DFT results

crystal & symmetry & case & method & remark & highest stable charge state [e] \\
\hline
monoclinic HfO2 & P21/c & Ba on Hf's site next to Mg on Hf's site & HSE06 hybrid DFT & the host may rearrange around Ba_Hf–Mg_Hf(0); shallow levels aren't counted & 0 \\